First-principles data

Task: estimate the HSE06 on r2SCAN+rVV10 geometries result for polar orthorhombic (Pca21) Hf0.5Zr0.5O2 with Ce on 12.5% of the cation sites ((001) film at +2% biaxial strain, one quasi-random Hf14Zr14Ce4O64 cell, uniform polarization reversal with oxygen crossing the cation planes, through Pbcm) (remark: not checked against measurements).
Answer: polarization switching barrier 192.5 meV per formula unit

Q: What does r2SCAN+rVV10 give for HfO<sub>2</sub>:(Sr,Mo) in the polar Pca2₁ phase, on 6.25% and 6.25% of cation sites respectively (unstressed, one Hf<sub>28</sub>Sr<sub>2</sub>Mo<sub>2</sub>O<sub>64</sub> SQS, uniform polarization inversion, polar → tetragonal → reversed polar) (remark: not checked against measurements)?
A: The polarization switching barrier is 26.9 meV per formula unit, the relative energy of the reversed state (initial state = 0, dopants not redistributed) is -12.1 meV per formula unit and the switched charge density along c divided by two (P<sub>s</sub>) is 51.5 μC cm⁻².

Q: What does DFT-PBEsol give for polar orthorhombic (Pca21) Hf0.5Zr0.5O2 ((011) film at -1% biaxial strain, one quasi-random Hf16Zr16O64 cell, uniform polarization reversal with the polar and spacer layers swapping roles) (remark: not checked against measurements)?
A: The polarization switching barrier is 56.4 meV per formula unit and the switched charge density along c divided by two (P<sub>s</sub>) is 56.4 μC cm⁻².

Q: What does DFT (LDA) give for HfO<sub>2</sub>:(Mg,W) in the polar Pca2₁ phase, on 6.25% and 6.25% of cation sites respectively (zero pressure, single Hf<sub>28</sub>Mg<sub>2</sub>W<sub>2</sub>O<sub>64</sub> SQS realization, lowest switching path found with all atoms free to move independently, 32 f.u.) (remark: not checked against measurements)?
A: The polarization switching barrier is 48.2 meV per formula unit.

Q: What does DFT (LDA) give for Ca/Ti co-substituted wurtzite GaN with cation-site fractions of 8.33% Ca and 8.33% Ti (film orientation (0001), biaxial strain +2%, one Ga<sub>40</sub>Ca<sub>4</sub>Ti<sub>4</sub>N<sub>48</sub> SQS, switching path: uniform, via layered hexagonal) (remark: not checked against measurements)?
A: The polarization switching barrier is 345.5 meV per formula unit, the relative energy of the reversed state (initial state = 0, dopants not redistributed) is 9.2 meV per formula unit and the switched charge density along c divided by two (P<sub>s</sub>) is 121.7 μC cm⁻².

Q: What does DFT-PBEsol give for polar orthorhombic (Pca21) Hf0.5Zr0.5O2 with Ca on 6.25% of the cation sites and compensating vacancies on 3.12% of the O sites ((001) film at 0% biaxial strain, one quasi-random Hf15Zr15Ca2O62 cell, uniform polarization reversal through the tetragonal structure) (remark: not checked against measurements)?
A: The polarization switching barrier is 42.8 meV per formula unit, the relative energy of the reversed state (initial state = 0, dopants not redistributed) is 36.3 meV per formula unit and the switched charge density along c divided by two (P<sub>s</sub>) is 43.9 μC cm⁻².

Q: What does DFT (LDA) give for wz-ZnO with a cation-site Mn concentration of 4.17% (zero pressure, single Zn<sub>46</sub>Mn<sub>2</sub>O<sub>48</sub> SQS realization, lowest switching path found with all atoms free to move independently, 48 f.u.) (remark: not checked against measurements)?
A: The polarization switching barrier is 64.7 meV per formula unit.

Task: estimate the DFT (r2SCAN) result for wz-AlN with a cation-site Y concentration of 33.3% (film orientation (0001), 0% biaxial strain, single quasi-random Al<sub>32</sub>Y<sub>16</sub>N<sub>48</sub> supercell, lowest unconstrained path located for switching 48 formula units) (remark: not checked against measurements).
Answer: polarization switching barrier 23.8 meV per formula unit

Q: What does r2SCAN+rVV10 give for wurtzite-type Al<sub>0.67</sub>Sc<sub>0.33</sub>N doped with hafnium on 2.08% of the cation sites and carbon on 2.08% of the anion sites (unstressed, one Al<sub>31</sub>Sc<sub>16</sub>HfCN<sub>47</sub> SQS, uniform polarity inversion across the flat-layer hexagonal state) (remark: not checked against measurements)?
A: The polarization switching barrier is 79.4 meV per formula unit, the relative energy of the reversed state (initial state = 0, dopants not redistributed) is 8.3 meV per formula unit and the switched charge density along c divided by two (P<sub>s</sub>) is 104.9 μC cm⁻².

Task: estimate the r2SCAN+rVV10 result for HfO<sub>2</sub>:(Al,Mo) in the polar Pca2₁ phase, on 6.25% and 3.12% of cation sites respectively (fully relaxed at zero stress, one Hf<sub>29</sub>Al<sub>2</sub>MoO<sub>64</sub> special quasirandom structure, uniform switching path that exchanges the polar and spacer layers) (remark: not checked against measurements).
Answer: polarization switching barrier 46.9 meV per formula unit, relative energy of the reversed state (initial state = 0, dopants not redistributed) 10.6 meV per formula unit and switched charge density along c divided by two (P<sub>s</sub>) 45.9 μC cm⁻²

Task: estimate the DFT (LDA) result for polar orthorhombic (Pca21) ZrO<sub>2</sub> with La on 6.25% of the cation sites and compensating vacancies on 1.56% of the O sites (film orientation (111), +2% biaxial strain, single quasi-random Zr<sub>30</sub>La<sub>2</sub>O<sub>63</sub> supercell, lowest unconstrained path located for switching 32 formula units) (remark: not checked against measurements).
Answer: polarization switching barrier 29.9 meV per formula unit

Q: What does DFT-PBEsol give for Be/Si co-substituted wurtzite GaN with cation-site fractions of 12.5% Be and 12.5% Si (zero pressure, single Ga<sub>36</sub>Be<sub>6</sub>Si<sub>6</sub>N<sub>48</sub> SQS realization, lowest switching path found with all atoms free to move independently, 48 f.u.) (remark: not checked against measurements)?
A: The polarization switching barrier is 93.4 meV per formula unit.